Within r2SCAN+rVV10, the reaction La-O-H* + HfCl4 → La-O-HfCl3* + HCl (next cycle's ligand exchange; following O-H* + LaCp3 → O-La(C5H5)2* + CpH and then O-La(C5H5)2* + H2O → O-La(C5H5)(OH)* + CpH and then O-La(C5H5)(OH)* + H2O → O-La(OH)2* + CpH; the grafted La is bonded to two O and two OH of the surface) on hydroxylated α-cristobalite SiO$_{2}$(101) with 4.9 single silanols per nm² (1.63 nm² cell) (remark: other bonds change too; the reference surface relaxed to a lower form) is found to have a product-state bond length of the newly formed Hf–O bond of 1.82 Å.